First-principles data

With r2SCAN, we obtain for Zn2Sr3Si3 (space group Cmcm, #63) a cell volume per atom of 24.9 Å3/atom.

Calculations on La2Rh4PtSb3 (space group P-4m2) with r2SCAN yield a cell volume per atom of 20.9 Å3/atom.

With r2SCAN, we obtain for InHf2Mg (space group P4/mmm, #123) a cell volume per atom of 21.2 Å3/atom.

Calculations on Pd8Se2S (space group C2/m, #12) with r2SCAN yield a cell volume per atom of 15.8 Å3/atom.